Crystal	Space group	Theory	Result
Cs2K12Se7	P-6	r²SCAN+rVV10	cesium 5p occupation number per atom 6.0; DOS-weighted average of E − E_VBM over occupied Cs 5p states -8.57 eV; potassium 3p occupation number per atom 6.0; DOS-weighted average of E − E_VBM over occupied K 3p states -13.50 eV; selenium 4p occupation number per atom 5.4; DOS-weighted average of E − E_VBM over occupied Se 4p states -0.49 eV
Sr5Pd2Au2	Cmce	r²SCAN	palladium 4d occupation number per atom 9.7; occupied Pd 4d band center relative to the Fermi level -2.65 eV; gold 5d occupation number per atom 9.9; occupied Au 5d band center relative to the Fermi level -4.75 eV
Tl2CeUO6	Fm-3m	r²SCAN	cerium 4f occupation number per atom 0.9; DOS-weighted average of E − E_VBM over occupied Ce 4f states -1.70 eV; uranium 6d occupation number per atom 1.8; DOS-weighted average of E − E_VBM over occupied U 6d states -3.78 eV; uranium 5f occupation number per atom 2.5; DOS-weighted average of E − E_VBM over occupied U 5f states -2.17 eV
ordered ScAuSn0.5Si0.5	Pm	r²SCAN	tin 5p occupation number per atom 3.3; DOS-weighted average of E − E_VBM over occupied Sn 5p states -2.89 eV; silicon 3p occupation number per atom 3.3; DOS-weighted average of E − E_VBM over occupied Si 3p states -3.00 eV
NiBiSb	Pmn21	r²SCAN	antimony 5s occupation number per atom 1.8; occupied Sb 5s band center relative to the Fermi level -9.36 eV; antimony 5p occupation number per atom 3.4; occupied Sb 5p band center relative to the Fermi level -3.19 eV
Hf3NiAl2N	Fd-3m	r²SCAN	hafnium 5d occupation number per atom 2.9; occupied Hf 5d band center relative to the Fermi level -2.57 eV; nickel 3d occupation number per atom 8.8; occupied Ni 3d band center relative to the Fermi level -2.30 eV; aluminum 3p occupation number per atom 2.5; occupied Al 3p band center relative to the Fermi level -3.22 eV
Ag3SnI2F6	C2/m	r²SCAN	iodine 5p occupation number per atom 5.2; occupied I 5p band center relative to the Fermi level -2.10 eV; fluorine 2p occupation number per atom 5.6; occupied F 2p band center relative to the Fermi level -3.81 eV
InPuSn2Cl8	P-1	r²SCAN+U	tin 5s occupation number per atom 1.9; DOS-weighted average of E − E_VBM over occupied Sn 5s states -4.91 eV; tin 5p occupation number per atom 1.3; chlorine 3p occupation number per atom 5.4; DOS-weighted average of E − E_VBM over occupied Cl 3p states -2.87 eV
Rb2YbTe2	Ibam	r²SCAN+rVV10	rubidium 4p occupation number per atom 6.0; DOS-weighted average of E − E_VBM over occupied Rb 4p states -13.14 eV; ytterbium 5d occupation number per atom 1.6; ytterbium 4f occupation number per atom 13.9; DOS-weighted average of E − E_VBM over occupied Yb 4f states -0.05 eV; tellurium 5s occupation number per atom 1.7
Rb2ThRe2N6	C2/m	r²SCAN	rubidium 4p occupation number per atom 6.0; DOS-weighted average of E − E_VBM over occupied Rb 4p states -10.20 eV; thorium 6d occupation number per atom 1.5; DOS-weighted average of E − E_VBM over occupied Th 6d states -3.04 eV; thorium 5f occupation number per atom 0.6; DOS-weighted average of E − E_VBM over occupied Th 5f states -1.79 eV
Sc2Cr4Ga3C3	C2/c	r²SCAN	gallium 4p occupation number per atom 2.4; occupied Ga 4p band center relative to the Fermi level -3.50 eV; carbon 2p occupation number per atom 3.3; occupied C 2p band center relative to the Fermi level -4.00 eV
ordered LaGe0.5Si0.5	Pmc21	r²SCAN	lanthanum 5d occupation number per atom 2.2; occupied La 5d band center relative to the Fermi level -1.92 eV; lanthanum 4f occupation number per atom 0.1; occupied La 4f band center relative to the Fermi level -1.61 eV; germanium 4s occupation number per atom 1.3; occupied Ge 4s band center relative to the Fermi level -8.57 eV
La4Pd2Ga5	P2/m	r²SCAN	gallium 4s occupation number per atom 1.2; occupied Ga 4s band center relative to the Fermi level -5.99 eV; gallium 4p occupation number per atom 2.0; occupied Ga 4p band center relative to the Fermi level -2.11 eV
Sr2Rh4BiAs3	P-4m2	r²SCAN	rhodium 4d occupation number per atom 8.5; occupied Rh 4d band center relative to the Fermi level -2.58 eV; bismuth 6s occupation number per atom 1.7; occupied Bi 6s band center relative to the Fermi level -11.59 eV; bismuth 6p occupation number per atom 3.2; occupied Bi 6p band center relative to the Fermi level -3.84 eV
Y3CrAl3Ge2	P-62m	r²SCAN	yttrium 4d occupation number per atom 2.2; occupied Y 4d band center relative to the Fermi level -2.52 eV; chromium 3d occupation number per atom 5.1; occupied Cr 3d band center relative to the Fermi level -2.13 eV; aluminum 3p occupation number per atom 2.2; occupied Al 3p band center relative to the Fermi level -3.22 eV
LaRh4In6	I-42m	r²SCAN	lanthanum 5d occupation number per atom 2.1; occupied La 5d band center relative to the Fermi level -2.26 eV; lanthanum 4f occupation number per atom 0.2; occupied La 4f band center relative to the Fermi level -1.30 eV; rhodium 4d occupation number per atom 8.4; occupied Rh 4d band center relative to the Fermi level -2.03 eV